Task: estimate the r2SCAN meta-GGA result for WTeS₆ (P4/mmm).
Answer: average DOS within approximately ±0.2 eV of the Fermi level 0.681 states/eV per atom

Q: What does DFT (PBEsol) give for Hf2Si3C5 (P3m1)?
A: The volume per atom is 12 A^3/atom.